Simulation summary

SrBaO2 (Cmmm); DFT (PBEsol) (remark: doubtful: the cell and its end members may not have kept one structure); alloy formation enthalpy from the P42/mnm parent compounds BaO and SrO 5.064 meV/atom